With r²SCAN, we obtain for Ca2La4Pd5Pt (I4/mmm) an electronic DOS in a window of about ±0.4 eV centered on the Fermi energy of 0.556 states/eV per atom, a highest Γ-point phonon frequency of the simulation cell of 192.1 cm-1 and a CaLa2Pd3–CaLa2Pt3 mixing energy (P4/mmm endmembers as reference) of -6.397 meV atom⁻¹.
Calculations on La2PBr2 (C2/m) with LDA yield an electronic DOS in a window of about ±0.4 eV centered on the Fermi energy of 0.334 states/eV per atom.
With HSE, we obtain for Sr6Ag3Al2Sn (C2) (remark: doubtful: it relaxed to a cell whose proportions differ from the given one's by over 8%) an electronic DOS in a window of about ±0.4 eV centered on the Fermi energy of 0.556 states/eV per atom, a Voigt–Reuss–Hill shear modulus of 12.55 GPa, an aggregate Young's modulus Y (VRH) of 32.48 GPa, a highest Γ-point phonon frequency of the simulation cell of 215.8 cm-1, a Poisson's ratio from the Hill-averaged bulk and shear moduli of 0.294 and a polycrystalline longitudinal elastic wave velocity vl of 3.197 km s⁻¹.
With HISS, we obtain for Ag2AlAu2 (C2/m) an electronic DOS in a window of about ±0.4 eV centered on the Fermi energy of 0.207 states/eV per atom.
With WC, we obtain for Pd6SnPb (Fm-3m) an electronic DOS in a window of about ±0.4 eV centered on the Fermi energy of 0.436 states/eV per atom.
Calculations on SiTe2 (Fd-3m) with GGA-PBEsol (remark: doubtful) yield an electronic DOS in a window of about ±0.4 eV centered on the Fermi energy of 0.585 states/eV per atom.
Calculations on NbSiW (Pnma) with SG4 yield an electronic DOS in a window of about ±0.4 eV centered on the Fermi energy of 0.608 states/eV per atom.
Calculations on Mo3PdSe8 (R-3) with GGA-PBEsol yield an electronic DOS in a window of about ±0.4 eV centered on the Fermi energy of 0.601 states/eV per atom, an electron spin polarization in an energy window around EF of -13.06 % and a max. atomic spin moment ms of 1.012 μ_B.
Calculations on MoSi8TaW2 (Pmmm) with HSE yield an electronic DOS in a window of about ±0.4 eV centered on the Fermi energy of 0.170 states/eV per atom.
With HSE, we obtain for AlHf8Pb3 (P422) an electronic DOS in a window of about ±0.4 eV centered on the Fermi energy of 0.388 states/eV per atom and a highest Γ-point phonon frequency of the simulation cell of 325.2 cm-1.
With r²SCAN, we obtain for IrPt10Rh (C2/m) ((001)-plane biaxial strain: +4.5%) an electronic DOS in a window of about ±0.4 eV centered on the Fermi energy of 1.473 states/eV per atom and an avg. in-plane stress (+ = tension) of 8.140 GPa.
Calculations on Hf3Fe2Ni (P4/mmm) with GGA-PBEsol yield an electronic DOS in a window of about ±0.4 eV centered on the Fermi energy of 0.791 states/eV per atom.
Calculations on SnTaV (Imma) with LDA yield an electronic DOS in a window of about ±0.4 eV centered on the Fermi energy of 0.869 states/eV per atom.
Calculations on Ag3Hf2TiZr6 (Cmmm) with WC yield an electronic DOS in a window of about ±0.4 eV centered on the Fermi energy of 0.881 states/eV per atom.
With LDA, we obtain for CoNiZr4 (I422) an electronic DOS in a window of about ±0.4 eV centered on the Fermi energy of 1.109 states/eV per atom.
Calculations on NbO7Si2Zr (C2) with LDA (remark: doubtful: a missing or small moment may come from starting with too little spin, or none) yield an electronic DOS in a window of about ±0.4 eV centered on the Fermi energy of 0.307 states/eV per atom.
With rVV10, we obtain for SiGe5P6 (Cm) an electronic DOS in a window of about ±0.4 eV centered on the Fermi energy of 0.079 states/eV per atom.
Calculations on AgCuMo8 (P-1) with HSE yield an electronic DOS in a window of about ±0.4 eV centered on the Fermi energy of 0.678 states/eV per atom.
Calculations on AsIn6P3Sb2 (C2/m) with GAM yield an electronic DOS in a window of about ±0.4 eV centered on the Fermi energy of 0.480 states/eV per atom and an In2PSb–In2PAs mixing energy (C2/m endmembers as reference) of 11.14 meV atom⁻¹.
Calculations on Au2CaYZn2 (C2/m) with optB88-vdW yield an electronic DOS in a window of about ±0.4 eV centered on the Fermi energy of 0.614 states/eV per atom.
Calculations on Bi3Co5Mn3Ru (Imm2) with r²SCAN yield an electronic DOS in a window of about ±0.4 eV centered on the Fermi energy of 0.388 states/eV per atom, an electron spin polarization in an energy window around EF of 42.08 %, a highest Γ-point phonon frequency of the simulation cell of 226.7 cm-1, a max. atomic spin moment ms of 3.758 μ_B and a MnRu2Bi–MnCo2Bi mixing energy (Fm-3m endmembers as reference) of 11.93 meV atom⁻¹.
With AM05, we obtain for NiPd2Sc6Zn3 (Cmmm) an electronic DOS in a window of about ±0.4 eV centered on the Fermi energy of 0.738 states/eV per atom.
With GGA-PBEsol, we obtain for TaNbMo10 (C2/m) an electronic DOS in a window of about ±0.4 eV centered on the Fermi energy of 0.542 states/eV per atom, a Voigt–Reuss–Hill shear modulus of 117.3 GPa, an aggregate Young's modulus Y (VRH) of 306.9 GPa, a highest Γ-point phonon frequency of the simulation cell of 273.6 cm-1, a NbMo5–TaMo5 mixing energy (Cmmm endmembers as reference) of 0.022 meV atom⁻¹ and a Poisson's ratio from the Hill-averaged bulk and shear moduli of 0.308.
Calculations on ClIO2Tl2 (Pmm2) with rev-vdW-DF2 yield an electronic DOS in a window of about ±0.4 eV centered on the Fermi energy of 0.152 states/eV per atom.
With HSE12s, we obtain for AlFeO4 (P21/c) (remark: not the ground state) an electronic DOS in a window of about ±0.4 eV centered on the Fermi energy of 0.070 states/eV per atom, an electron spin polarization in an energy window around EF of -0.21 % and a max. atomic spin moment ms of 3.118 μ_B.
With r²SCAN, we obtain for Sc2BN3 (C2/m) an electronic DOS in a window of about ±0.4 eV centered on the Fermi energy of 0.128 states/eV per atom.
Calculations on Cu5Sn (P2/m) with GGA-PBEsol (remark: doubtful: it relaxed to a cell whose proportions differ from the given one's by over 8%) yield an electronic DOS in a window of about ±0.4 eV centered on the Fermi energy of 0.288 states/eV per atom.
With LDA, we obtain for Al2Co2GeSi (Imma) an electronic DOS in a window of about ±0.4 eV centered on the Fermi energy of 0.562 states/eV per atom and a max. atomic spin moment ms of 0.000 μ_B.
Calculations on AsPbSbZn (Cc) with GGA-PBEsol yield an electronic DOS in a window of about ±0.4 eV centered on the Fermi energy of 0.168 states/eV per atom.
Calculations on Ga2HfZn (C2/m) with GGA-PBEsol yield an electronic DOS in a window of about ±0.4 eV centered on the Fermi energy of 0.274 states/eV per atom.
With HISS, we obtain for CaEuSn4 (P2/m) (remark: doubtful: it relaxed to a cell whose proportions differ from the given one's by over 8%) an electronic DOS in a window of about ±0.4 eV centered on the Fermi energy of 0.099 states/eV per atom, an electron spin polarization in an energy window around EF of 14.70 %, a max. atomic spin moment ms of 7.011 μ_B and a CaSn2–EuSn2 mixing energy (P-3m1 endmembers as reference) of -0.990 meV atom⁻¹.
Calculations on Ga4HfSb4Ta3 (I4mm) with HSE yield an electronic DOS in a window of about ±0.4 eV centered on the Fermi energy of 0.399 states/eV per atom.